{"formula": "Nb2N", "sg": "I41/amd", "xc": "r2SCAN+rVV10", "density of states within about 0.2 eV of the Fermi energy [states/eV per atom]": 0.442}
{"formula": "CuSb₂Sn", "sg": "I-42d, no. 122", "case": "at 4.5 GPa", "xc": "DFT-r2SCAN", "relative volume variation [%]": -6.829}
{"formula": "C₃Sc₄", "sg": "I-43d, no. 220", "case": "biaxially strained by -1.6% in the (110) plane", "xc": "r2SCANh", "calculated minimum direct energy gap [eV]": 0.962}
{"formula": "BeHg₃SeTe₃", "sg": "Amm2, no. 38", "xc": "DFT-PBEsol", "enthalpy of formation [eV/atom]": -0.18}
{"formula": "C₄TaTi₂V₃", "sg": "P-3m1, no. 164", "case": "at 8 GPa", "xc": "AM05", "density of states within about 0.2 eV of the Fermi energy [states/eV per atom]": 0.580, "spin polarisation in the vicinity of the Fermi level [%]": 6.39, "largest single-site spin moment (m_max) [μB]": 0.562}
{"formula": "MnP-type molybdenum monoarsenide", "case": "+4.5% [001]/[010] shear strain", "xc": "DFT-HSE06", "density of states within about 0.2 eV of the Fermi energy [states/eV per atom]": 0.372, "strain energy Es [meV/atom]": 7.958, "τ_shear [GPa]": 3.285}
{"formula": "As₂SbSc₄Se", "sg": "P2/m, no. 10", "case": "biaxially strained by +3.6% in the (001) plane", "xc": "DFT (LDA)", "density of states within about 0.2 eV of the Fermi energy [states/eV per atom]": 0.342}
{"formula": "C₂I₄O₂Pt₂", "sg": "C2/c, no. 15", "case": "biaxially strained by -1.5% in the (001) plane", "xc": "r2SCAN+D3(BJ)", "cell volume per atom [Å³ per atom]": 28.5}
{"formula": "AuNiSi₂Zr", "sg": "I-4m2, no. 119", "xc": "SevenNet-0 (machine-learned potential)", "min. optical phonon freq. at Γ (imag. as negative) [1/cm]": 74.48}
{"formula": "Ga₄SiSr₂Zn₃", "sg": "P-4m2, no. 115", "xc": "PBEsol+D3", "density of states within about 0.2 eV of the Fermi energy [states/eV per atom]": 0.290}
{"formula": "PdCo2Ge2", "sg": "P4/mbm", "xc": "MACE-MPA-0 (machine-learned potential)", "second-order elastic constant C44 [GPa]": 40.59, "Poisson's ratio (Hill)": 0.353, "longitudinal acoustic velocity (polycrystalline average) [km s⁻¹]": 4.818, "isotropic aggregate VS [km s⁻¹]": 2.295, "Debye characteristic temperature from elastic data [K]": 328.6}
{"formula": "GeNi₃SiTi", "sg": "P-6m2, no. 187", "case": "at 6 GPa", "xc": "DFT-r2SCAN", "lattice constant a [angstrom]": 4.104, "lattice constant c [angstrom]": 4.951, "mass density [g/cm³]": 7.465, "average distance from each atom to its closest neighbor [angstrom]": 2.386, "minimum first-shell distance around Ge [angstrom]": 2.369, "d_max from Ge to its first coordination shell [angstrom]": 2.687}